First-principles data

Task: estimate the PBE result for PbCdTe2 (space group R-3m, no. 166).
Answer: lattice parameter along the a axis 4.492 angstrom and cell parameter along the c axis 21.93 angstrom

Q: What does r2SCAN give for a neutral Tl interstitial in rock-salt TlBr (space group Fm-3m) (32-atom cell, Br-rich) (remark: doubtful: it includes the strain energy of another functional's geometry)?
A: The formation energy E_f is 3.57 eV.

Q: What does PBEsol give for SrAg2As2(100) surface (space group P4/nmm, no. 129) (thickness t = 11.0 Å)?
A: The nearest-neighbor distance averaged over all atoms is 2.718 angstrom, the slab thickness d between the centres of the outermost atoms is 9.330 angstrom and the closest atom–atom distance is 2.528 angstrom.

Q: What does vdW-DF-cx give for LaPd2P2 (space group Fmmm, no. 69)?
A: The average DOS within approximately ±0.4 eV of the Fermi level is 0.316 states/eV per atom.